First-principles data

We ran r2SCAN+rVV10//rev-vdW-DF2 on the reaction MoF6(g) + 3 CH3CH(CH3)OH(g) → Mo(s) + 3 CH3C(CH3)O(g) + 6 HF(g) (remark: this method missed its lab check, putting depositions too far uphill) and found that its reaction energy without zero-point or thermal corrections is 4.11 eV, its ΔG at 200 °C with each gas at 1 bar is 0.08 eV, its ΔG at 300 °C with each gas at 1 bar is -0.68 eV and its ΔG at 400 °C with each gas at 1 bar is -1.45 eV. When the reaction 3 RhCp(CO)2(g) + 4/3 Si3H8(g) → Rh3Si4(s) + 3 CpH(g) + 6 CO(g) + 23/6 H2(g) is calculated with RPBE//rev-vdW-DF2 (remark: this method missed its lab check, putting depositions too far uphill), the reaction energy without zero-point or thermal corrections is -1.05 eV, the ΔG at 200 °C with each gas at 1 bar is -6.24 eV, the ΔG at 300 °C with each gas at 1 bar is -7.25 eV and the ΔG at 400 °C with each gas at 1 bar is -8.24 eV. We ran optB88-vdW//rev-vdW-DF2 on the reaction NiCp(NO)(g) + 5 SiH2Cl2(g) → NiSi2(s) + CpH(g) + 3 SiCl2(g) + 4 HCl(g) + NH3(g) + H2O(g) (remark: this method missed its lab check, putting depositions too far uphill) and found that its reaction energy without zero-point or thermal corrections is 3.20 eV, its ΔG at 200 °C with each gas at 1 bar is 0.70 eV, its ΔG at 300 °C with each gas at 1 bar is 0.14 eV and its ΔG at 400 °C with each gas at 1 bar is -0.42 eV. When the reaction Ta(N(CH3)2)5(g) + 3/2 [AlCl3]2(g) + 2 H2(g) → Al3Ta(s) + 5 CH3NCH2(g) + 9 HCl(g) is calculated with RPBE//rev-vdW-DF2 (remark: this method missed its lab check, putting depositions too far uphill), the reaction energy without zero-point or thermal corrections is 13.96 eV, the ΔG at 200 °C with each gas at 1 bar is 6.19 eV, the ΔG at 300 °C with each gas at 1 bar is 4.76 eV and the ΔG at 400 °C with each gas at 1 bar is 3.33 eV. When the reaction 1/2 [RuF5]2(g) + 5/8 Si2H6(g) → Ru(s) + 5/4 SiF4(g) + 15/8 H2(g) is calculated with RPBE//rev-vdW-DF2 (remark: this method missed its lab check, putting depositions too far uphill), the reaction energy without zero-point or thermal corrections is -9.40 eV, the ΔG at 200 °C with each gas at 1 bar is -10.49 eV, the ΔG at 300 °C with each gas at 1 bar is -10.70 eV and the ΔG at 400 °C with each gas at 1 bar is -10.91 eV. When RhH(PF3)4(g) + 9/2 O3(g) → Rh(s) + 4 POF3(g) + 9/2 O2(g) + 1/2 H2O(g) is calculated with rev-vdW-DF2 (remark: this method missed its lab check, putting depositions too far uphill), the reaction energy without zero-point or thermal corrections is -16.31 eV, the ΔG at 200 °C with each gas at 1 bar is -18.43 eV, the ΔG at 300 °C with each gas at 1 bar is -18.89 eV and the ΔG at 400 °C with each gas at 1 bar is -19.33 eV. When the reaction IrCp(CO)2(g) + 3/2 Al(CH3)2Cl(g) → IrAl(s) + 1/2 AlCl3(g) + CpH(g) + 3/2 C2H2(g) + 2 CO(g) + 5/2 H2(g) is calculated with r2SCAN+rVV10//rev-vdW-DF2 (remark: this method missed its lab check, putting depositions too far uphill), the reaction energy without zero-point or thermal corrections is 4.71 eV, the ΔG at 200 °C with each gas at 1 bar is 1.24 eV, the ΔG at 300 °C with each gas at 1 bar is 0.65 eV and the ΔG at 400 °C with each gas at 1 bar is 0.06 eV. We ran RPBE//rev-vdW-DF2 on the reaction IrCp(CO)2(g) + 11/8 O2(g) → Ir(s) + 3/4 CpH(g) + 5/4 CO2(g) + 2 CO(g) + 1/4 H2O(g) (remark: this method missed its lab check, putting depositions too far uphill) and found that its reaction energy without zero-point or thermal corrections is -4.35 eV, its ΔG at 200 °C with each gas at 1 bar is -5.68 eV, its ΔG at 300 °C with each gas at 1 bar is -5.94 eV and its ΔG at 400 °C with each gas at 1 bar is -6.19 eV. We ran RPBE//rev-vdW-DF2 on the reaction Ti(CH3CH(CH3)O)4(g) + 1/2 [AlCl3]2(g) + 7/2 H2(g) → TiAl(s) + 4 CH3CH(CH3)OH(g) + 3 HCl(g) (remark: this method missed its lab check, putting depositions too far uphill) and found that its reaction energy without zero-point or thermal corrections is 6.15 eV, its ΔG at 200 °C with each gas at 1 bar is 4.73 eV, its ΔG at 300 °C with each gas at 1 bar is 4.38 eV and its ΔG at 400 °C with each gas at 1 bar is 4.04 eV. When the reaction Nb(N(CH3)2)5(g) + 2 SiHCl3(g) → NbSi2(s) + 5 CH3NCH2(g) + 1/2 H2(g) + 6 HCl(g) is calculated with rev-vdW-DF2 (remark: this method missed its lab check, putting depositions too far uphill), the reaction energy without zero-point or thermal corrections is 9.37 eV, the ΔG at 200 °C with each gas at 1 bar is 2.45 eV, the ΔG at 300 °C with each gas at 1 bar is 1.19 eV and the ΔG at 400 °C with each gas at 1 bar is -0.06 eV. We ran optB88-vdW//rev-vdW-DF2 on the reaction 2 Ru(CO)5(g) + 3/2 Si2H6(g) → Ru2Si3(s) + 10 CO(g) + 9/2 H2(g) (remark: this method missed its lab check, putting depositions too far uphill) and found that its reaction energy without zero-point or thermal corrections is 3.34 eV, its ΔG at 200 °C with each gas at 1 bar is -3.96 eV, its ΔG at 300 °C with each gas at 1 bar is -5.34 eV and its ΔG at 400 °C with each gas at 1 bar is -6.71 eV. When the reaction Ru(chd)(CO)3(g) + SiHCl3(g) → RuSi(s) + C6H6(g) + 3 CO(g) + 3 HCl(g) (chd: 1,3-cyclohexadiene) is calculated with r2SCAN+rVV10//rev-vdW-DF2 (remark: this method missed its lab check, putting depositions too far uphill), the reaction energy without zero-point or thermal corrections is 3.93 eV, the ΔG at 200 °C with each gas at 1 bar is 0.22 eV, the ΔG at 300 °C with each gas at 1 bar is -0.47 eV and the ΔG at 400 °C with each gas at 1 bar is -1.15 eV. We ran rev-vdW-DF2 on the reaction MoH2Cp2(g) + 2 SiH4(g) → MoSi2(s) + 2 CpH(g) + 4 H2(g) (remark: this method missed its lab check, putting depositions too far uphill) and found that its reaction energy without zero-point or thermal corrections is -1.60 eV, its ΔG at 200 °C with each gas at 1 bar is -3.39 eV, its ΔG at 300 °C with each gas at 1 bar is -3.75 eV and its ΔG at 400 °C with each gas at 1 bar is -4.12 eV. When the reaction Ti(CH3)2Cp2(g) + 2 SiH2Cl2(g) → TiSi2(s) + 12/5 CpH(g) + 4/5 H2(g) + 4 HCl(g) is calculated with optB88-vdW//rev-vdW-DF2 (remark: this method missed its lab check, putting depositions too far uphill), the reaction energy without zero-point or thermal corrections is 4.66 eV, the ΔG at 200 °C with each gas at 1 bar is 1.77 eV, the ΔG at 300 °C with each gas at 1 bar is 1.22 eV and the ΔG at 400 °C with each gas at 1 bar is 0.69 eV.